Calculated properties

Within DFT-r2SCAN, BSO₄F (space group #146) is found to have a static dielectric constant of 4.0.

Ba₁₀ThTe₂₄ (space group #89) was studied in r2SCAN+rVV10, where its volume equals 38.5 Å³ per atom.